{"compound": "diffusion of the interstitial B along the (112)[1-10] symmetric tilt grain boundary in C11b WSi2", "method": "DFT-PBEsol", "remark": "not checked against measurements; a path might leave an antisite behind", "barrier height for diffusive migration along [1-10] [eV]": 2.80, "barrier height for diffusive migration along [11-1] [eV]": 2.12, "lowest activation energy for migration along the boundary minus that in the bulk [eV]": 0.58, "migration barrier in the easiest direction minus the bulk's, plus the segregation energy [eV]": -1.41}
{"compound": "polar orthorhombic (Pca21) Hf0.5Zr0.5O2 with Al on 6.25% of the cation sites and W on 3.12% of the cation sites", "system": "stress-free, one quasi-random Zr15Hf14Al2WO64 cell, uniform polarization reversal with oxygen crossing the cation planes, through Pbcm", "method": "r²SCAN+rVV10", "remark": "not checked against measurements", "barrier height for polarization switching [meV per formula unit]": 152.2, "ΔE between final and initial polarization states, E_final − E_initial, with dopants kept on their original sites [meV per formula unit]": 8.7, "P_s = ΔP/2 along the c axis [μC/cm2]": 77.6}
{"compound": "bare (100) surface of MgO", "system": "ordered monolayer of the amine C10H6F17N (R-NH2 → RNH2*, R = 1H,1H,2H,2H-perfluorodecyl)", "method": "rev-vdW-DF2", "remark": "not checked against measurements; a small difference, which magnifies errors", "ΔE per added molecule (2.84 → 3.25 molecules/nm², ΔE < 0 favorable) [eV]": -0.4, "ΔE per added molecule (3.25 → 3.79 molecules/nm², ΔE < 0 favorable) [eV]": -1.2}
{"compound": "gallium zinc oxide (amorphous, 2 Ga per 1 Zn)", "system": "O atom (bonded to 3 Ga; 2.95 Å from the defect) at an O vacancy holding one H (charge -1; as H on metal; the missing O was bonded to 2 Ga and 1 Zn; nearest metals Ga at 1.8 Å, Ga at 1.9 Å, Ga at 3.1 Å, Ga at 3.1 Å and Zn at 3.3 Å)", "method": "DFT (r2SCAN)", "remark": "not checked against measurements; a learned potential made the glass; metals trap two of the electrons; without the cell's charged background, about 0.2 eV higher per unit of positive charge; with the core hole its sign may differ", "initial-state ΔBE(O 1s) vs. the O mean in the defect-free film [eV]": 0.48, "defect-induced initial-state shift in the O 1s binding energy of the same atom [eV]": 0.07}
{"compound": "tantalum substituted for silicon at the (131) twin boundary in C54-structured TiSi2", "system": "solute coverage of one atom per 0.73 nm², a < b < c setting", "method": "DFT-PBEsol", "remark": "not checked against measurements", "segregation energy at the most stable site, relative to a substitutional site in bulk TiSi2 (negative = favorable segregation) [eV]": -0.99}
{"compound": "h-BN", "space_group": "P63/mmc", "system": "Mg on B's site, net spin 1 μB at charge 0 and 0 μB at charge -1", "method": "HISS", "remark": "it has rearranged away from the named sites; such values missed their lab check", "full width at half maximum of the emission band at 0 K for electron capture at charge 0 [eV]": 0.58, "luminescence band width at 0 K for capture of a hole by the defect with charge -1 [eV]": 0.53}
{"compound": "protolytic elimination of CH4 from In(CH3)2F + HF to form In(CH3)F2 in the gas phase", "method": "CCSD(T)//ωB97X-D3(BJ)", "remark": "the same calculation in ωB97M-V missed its lab check on activation energies; its basis overbinds saddles with such heavy atoms, so the barrier is probably too low", "H(TS) − H(separated reactants) at 298 K on the singlet (S = 0) surface [kJ/mol]": 34.1}
{"compound": "Si28B6P4O75 model of BPSG with three B and two P for every 14 Si", "system": "reaction Si-O + H2S → Si-SH + H-O of one molecule with one Si-O bond, single reaction site picked for a low TS: breaking bond 1.62 Å, first shell of attacked Si 4 O, first shell of leaving O 2 Si, angle at leaving atom 144°", "method": "r²SCAN+rVV10", "remark": "this method missed its lab check on reaction energies; the glass is a bond-switching model", "Δ_rE relative to the infinitely separated molecule and glass, negative if exoergic [eV]": 0.54}
{"compound": "the aqueous cleavage of the W-O bond of WO2(OH)-OWO2OH (a cluster model of WO3) by HF", "system": "no further explicit waters, etchant at 1 mol/L, a path on which the metal first binds the new group", "method": "ωB97M-V/SMD//B3LYP-D4", "remark": "this method missed its lab check; the metal has fewer neighbors than in many solids, so may react far more easily than its film; the metal may hold too few waters; ωB97M-V's barriers on metals are below measured ones; forms with a further bridge, which can be much lower, were left out", "effective activation Gibbs energy at 25 °C (maximum rise above the lowest preceding minimum, reactants included) [kJ/mol]": 42.8, "log10 of the Eyring rate constant per bond (s⁻¹) at 25 °C and 1 M etchant": 5.3}
{"compound": "amorphous InGaZnO4", "system": "Zn atom (neighbours O at 1.89, 1.89 and 2.12 Å; H at 1.65 Å; nearest metal Ga at 2.89 Å; 1.65 Å from the defect) at an O vacancy holding one H (charge 0; as H on metal; the missing O was bonded to 2 Ga and 1 Zn; nearest metals Ga at 1.7 Å, Ga at 1.8 Å, Zn at 2.0 Å, Zn at 3.8 Å and In at 3.8 Å)", "method": "LAK on r²SCAN geometries", "remark": "a learned potential made the glass; it may ionize in a larger cell; this form is never the stable one in HSE06", "N_s↑ − N_s↓ in the atom's PAW sphere [electrons]": 0.008, "p-electron spin moment of the atom within its PAW sphere [electrons]": 0.014, "d-orbital spin population in the atom's PAW sphere [electrons]": 0.012}
{"compound": "aqueous reaction Zn(OH)(H2O)2-OSn(OH)3 + HCl (Zn-O scission, cluster model of In, Ga, Zn or Sn oxide, e.g. IGZO, ITO)", "system": "pathway with the new ligand coordinating to the metal first, 3 additional explicit waters, preformed etchant complex at 1 mol/L", "method": "ωB97M-V/SMD//B3LYP-D4", "remark": "this method missed its lab check; the metal has fewer neighbors than in many solids, so may react far more easily than its film; the metal may hold too few waters; ωB97M-V's barriers on metals are below measured ones; forms with a further bridge, which can be much lower, were left out", "gas-phase electronic contribution to the activation free energy at 25 °C [kJ/mol]": 6.5, "ΔΔG‡_solv (continuum model, 25 °C) [kJ/mol]": 21.6, "zero-point correction to the Gibbs free energy barrier at 25 °C [kJ/mol]": 0.2, "thermal enthalpy contribution to the Gibbs free energy of activation at 25 °C [kJ/mol]": -2.1, "ΔG‡ − ΔH‡ at 25 °C (entropic term, −TΔS‡) [kJ/mol]": 3.9}
{"compound": "monoclinic ZrO2", "space_group": "P21/c", "system": "vacancy on O's site, fourfold O site, neutral", "method": "hybrid DFT (HSE06)", "remark": "a lower structure may have been missed; this charge state may not be the stable one", "vacancy–Zr distance (2 nearest Zr atoms) [angstrom]": 2.16, "d(vacancy–Zr) for the 3rd closest Zr [angstrom]": 2.25, "radial distance r from the vacancy to its 4th nearest zirconium atom [angstrom]": 2.28, "vacancy–O distance (2 nearest O atoms) [angstrom]": 2.52, "d(vacancy–O) for the 3rd closest O [angstrom]": 2.59, "radial distance r from the vacancy to its 4th nearest oxygen atom [angstrom]": 2.61}
{"compound": "amorphous In-Ga oxide (In:Ga = 3:1)", "system": "In atom (bonded to 5 O at 2.06 to 2.27 Å), defect-free, quenched sample 8", "method": "r²SCAN with semicore states", "remark": "such values missed their lab check, which had only other elements; a learned potential made the glass", "nuclear quadrupole interaction constant C_Q(¹¹⁵In) [MHz]": 426}
{"compound": "amorphous-Al2O3/β-Ga2O3(-201) stack", "system": "Al atom (bonded to 5 O at 1.77 to 1.91 Å; 1.7 Å from the defect's centre; 4.1 Å into the amorphous Al2O3 from the interface) at an O vacancy (charge +2; 2.6 Å into the amorphous Al2O3 from the interface) in a stack", "method": "PBEsol ΔSCF on HSE06 geometries", "remark": "atoms' shifts narrowly missed their lab check; one small model of the interface; the glass has partly ordered; includes a wider rearrangement of the stack; the frozen core made Al's shifts 12% off in test molecules", "ΔBE(Al 2p) vs. the interior mean of defect-free amorphous Al2O3 [eV]": 0.81, "Al 2p ΔBE (initial-state part, ref. mean BE inside a-Al2O3 without the defect) [eV]": 0.83, "Al 2p final-state shift, referenced to the mean peak position in the interior of the pristine amorphous Al2O3 [eV]": -0.02}
{"compound": "reaction Ru(CH2CHCHCH2)(PhEt)* → Ru(CH2CHCHCH)(PhEt)* + H* on Ru(10-15) precovered with 5.9 NH per nm²", "system": "1.69 nm² cell, PhEt: ethylbenzene", "method": "harmonic transition-state theory on optB88-vdW//rev-vdW-DF2", "remark": "the same calculation in rev-vdW-DF2 missed its lab check on clean surfaces' barriers; the layer rearranges into a higher form than its reference, and a lower one may exist; the search may have missed a lower arrangement of the layer; may be too fast, as any rise to the separated fragments isn't counted", "log10 of the rate constant of the forward reaction in s⁻¹ at 200 °C": 4.9, "log10 of the rate constant of the forward reaction in s⁻¹ at 300 °C": 6.3, "log10 of the rate constant of the forward reaction in s⁻¹ at 400 °C": 7.3, "log10 of the reactive sticking coefficient at 300 °C, neglecting site blocking by the layer": 0.0}
{"compound": "cubic Ga3AlP4", "space_group": "#215", "system": "W interstitial (W_i), ordered alloy", "method": "r²SCAN with HSE06 band edges", "remark": "a lower state may be missing; spin-orbit coupling matters here, and is left out; less sure for a partly filled d or f shell; a charge may not be stable; an unsure finite-size correction", "charge-state transition level (3+/2+) referenced to the VBM [eV]": 0.04, "charge-state transition level (3+/2+) under the CBM [eV]": 2.25}
{"compound": "orthorhombic RhSi", "space_group": "#62", "system": "Mn atom occupying a Rh lattice site (Mn_Rh)", "method": "optB86b-vdW on r²SCAN geometries", "remark": "not checked against measurements", "defect formation energy of dissolved Mn, chemical potentials fixed by bulk Mn and bulk Rh [eV]": 1.24}
{"compound": "saddle point for breaking the Ti-O bond of the Ti(OH)2F-OTi(OH)3 cluster (TiO2 model) by the OH⁻ anion in water", "system": "3 further explicit waters, etchant at 1 mol/L, hydrolysis; at this point: Ti-O breaks", "method": "ωB97M-V/SMD//B3LYP-D4", "Wiberg bond index (WBI) for the Ti-O bond to the departing group": 0.09}
{"compound": "NbAl3", "space_group": "I4/mmm", "system": "Sc on Al's site, the lowest of the inequivalent sites", "method": "DFT (r2SCAN)", "remark": "not checked against measurements", "defect formation energy of dissolved Sc, chemical potentials fixed by bulk Sc and bulk Al [eV]": 0.64}
{"compound": "alpha-AlF3 (01-12), 5-fold coordinated site", "system": "reaction Al(CH3COO)* + F* + CH3COOH(g) → Al(CH3COO)2* + HF(g) at a top Al atom (originally bonded to 5 F), 1.92 nm² supercell", "method": "ωB97M-V//r²SCAN+rVV10", "remark": "not checked against measurements; a state may be metastable", "reaction energy for uptake of the ligand [eV]": 0.00}
{"compound": "aqueous cleavage of the Ge-O bond of Ge(OH)3-OSiH3 (a cluster model of SiGe's oxide) by oxalic acid", "system": "3 additional explicit H₂O, etchant at 1 mol L⁻¹, alternative pathway (associative) rather than the lowest found", "method": "ωB97M-V/SMD//B3LYP-D4", "remark": "this method missed its lab check", "effective activation Gibbs energy at 25 °C (maximum rise above the lowest preceding minimum, reactants included) [kJ/mol]": 50.3}
{"compound": "gallium zinc oxide (amorphous, 1 Ga per 2 Zn)", "system": "Zn atom (bonded to 4 O; 2.46 Å from the defect) at an O vacancy (charge 0; the missing O was bonded to 1 Ga and 3 Zn; nearest metals Zn at 1.4 Å, Ga at 1.7 Å, Zn at 2.5 Å, Zn at 2.7 Å and Zn at 2.8 Å)", "method": "DFT (r2SCAN)", "remark": "not checked against measurements; a learned potential made the glass; with the core hole its sign may differ", "initial-state ΔBE(Zn 1s) vs. the Zn mean in the defect-free film [eV]": 0.46, "defect-induced initial-state shift in the Zn 1s binding energy of the same atom [eV]": 0.66}
{"compound": "gaseous SbCl2", "system": "name: antimony dichloride", "method": "binary-encounter-Bethe (BEB) theory on Hartree-Fock orbitals with an ωB97M-V threshold", "remark": "this method missed its lab check", "maximum of the total ionization cross section σ_ion(E) for electron collisions [Å²]": 10.6}
{"compound": "cubic C", "space_group": "#227", "system": "Tc substitutional (Tc_C), S = 1 center with charge +1, pseudo-T_d symmetry", "method": "hybrid DFT (HSE06)", "net unpaired spin on all carbon atoms combined [electrons]": 0.42, "net unpaired spin on all technetium atoms combined [electrons]": 1.58}
{"compound": "product complex for the gas-phase protonolysis reaction HfH3(CH3O) + H2 → HfH4 + CH3OH", "system": "2S+1 = 1", "method": "r²SCAN-D4//ωB97X-D3(BJ)", "remark": "not checked against measurements", "ΔH_298 with respect to the isolated reactants [kJ/mol]": 145.5}
{"compound": "clean Si0.5Ge0.5(100)-p(2×2) with buckled dimers", "system": "C atom (in C4H10AlO; bonded to 3 H and C; one of 2 alike) of reacted AlMe2(OiPr) (split into C4H10AlO (on Ge and Si) and CH3 (on Si)), surface coverage 0.82 nm⁻²", "method": "PBEsol ΔSCF on r²SCAN+rVV10 geometries", "remark": "not checked against measurements; one random arrangement of the alloy; other products may be lower", "C 1s CLS (zero at C attached to 3 H and C in gas-phase Me2AlOiPr) [eV]": -0.07}
{"compound": "ferroelectric orthorhombic HfO2", "system": "La-H pair (La_Hf–H_i), charge -1, spin 1/2, about C1 symmetry, nucleus: H with 1 O at 1.61 Å, 2 Hf at 2.21 to 2.48 Å and 1 La at 2.34 Å, part of the defect and with the most spin", "method": "r²SCAN on HSE06 geometries", "remark": "this charge is never the stable one; the electron may be partly the host's own", "isotropic component of the ¹H hyperfine tensor [MHz]": 904, "¹H anisotropic hyperfine constant b (A∥ = a + 2b) [MHz]": 5.37, "net spin within the atom's Voronoi cell [electrons]": 0.495}
{"compound": "dysprosium oxide (Dy2O3)", "space_group": "Ia-3", "system": "nickel substituting for dysprosium, Wyckoff 8a site, 6-fold coordinated by O, mean neighbour distance 2.28 Å", "method": "r²SCAN with HSE06 band edges", "remark": "a further charge may be stable; this method missed its lab check", "most positive stable charge [e]": 1, "minimum stable charge state [e]": -3}
{"compound": "gas-phase dissociation TeMePh⁺ → TeMe⁺ + Ph", "method": "ωB97M-V//ωB97X-D3(BJ)", "remark": "not checked against measurements", "energy change on dissociation at 0 K [eV]": 3.56}
{"compound": "amorphous In-Ga-Zn oxide (In:Ga:Zn = 1:1:4)", "system": "O atom (neighbours Ga at 1.86 Å (which has 4 O), Zn at 1.93 Å (4 O), In at 2.13 Å (3 O); 2.64 Å from the defect) at an O vacancy (charge 0; the missing O was bonded to 1 In and 2 Zn; nearest metals Zn at 1.6 Å, Zn at 1.7 Å, In at 1.8 Å, Zn at 2.8 Å and In at 3.0 Å), 1 eV broadening, energy scale calibrated to ZnO's measured peak", "method": "r²SCAN with a full core hole", "remark": "such values missed their lab check; a learned potential made the glass", "onset energy of the oxygen K-edge NEXAFS spectrum at the 0.25 Mb level [eV]": 531.79, "O K-edge XAS centroid (528–548 eV) [eV]": 538.35, "O K-edge NEXAFS peak position (1st of 2) [eV]": 535.4, "energy position of oxygen K-edge XANES peak 2 of 2 [eV]": 543.2}
{"compound": "fluorite CaF2", "system": "P atom occupying a Ca lattice site (P_Ca), using elemental reference phases for the atomic chemical potentials", "method": "hybrid DFT (HSE06)", "remark": "not checked against measurements", "ΔE_f(q = -2) with the Fermi energy at the VBM [eV]": 22.85, "ΔE_f(q = -4) with the Fermi energy at the VBM [eV]": 38.67}
{"compound": "zinc-blende ZnS", "space_group": "#216", "system": "Ag-H pair (Ag_Zn–H_i), lowest-energy structure taken separately for each charge", "method": "DFT (r2SCAN)", "remark": "the pair may not be bound; not checked against measurements", "relaxation volume for q = -2, E_F at the VBM [Å^3]": 12.4, "relaxation volume ΔV_rel of the -2 charge state, Fermi energy at the conduction band edge [Å^3]": -6.3, "min. slope of formation energy vs. (001) biaxial tensile strain across orientational variants of the defect, q = -2, E_F = VBM [meV/%]": -50, "(dE_f/dε_∥)_max over orientations, (001) biaxial strain, tension positive, q = -2, E_F = E_VBM [meV/%]": -47, "rate of change of the formation energy with uniaxial-stress tensile strain along [110], q = -2, Fermi energy at the valence band edge, lowest value over orientations [meV/%]": -39, "maximum strain derivative of the defect formation energy over orientations, uniaxial tension along [110], charge state -2, Fermi level at the VBM [meV/%]": -9}